First-principles data

Compound  Symmetry  Functional  Result
tetragonal Ti$_{2}$ZnSn  I$\bar{4}$m2  PET-OMat-S (machine-learned potential)  formation energy -0.2 eV/atom
trigonal Cd$_{2}$Zn$_{2}$STe$_{3}$  P3m1  hybrid DFT (HSE06)  density 5.379 g/cm³; mean distance to the nearest neighbour 2.646 Å; lattice constant a 4.360 Å; lattice constant c 14.45 Å; mean distance from the Zn site to its 4 nearest neighbours 2.632 Å